1. EuPd2Si2 (space group P4/nmm): HSE06 calculated band gap 0.00 eV
2. Ti3N (space group P6322): r2SCAN (remark: doubtful: the average over energy may be far from the value at the Fermi level itself, and can even change the other way) density of states within about 0.2 eV of the Fermi level 0.476 states/eV per atom
3. BaCaHgP2 (space group P1), P1 order with 64% unlike pairs: LDA (remark: doubtful: it includes the strain energy of another functional's geometry) formation energy -0.96 eV/atom
4. Fe2BiO (space group I4_1/amd): CHGNet 0.3.0 (machine-learned potential) bulk modulus 119 GPa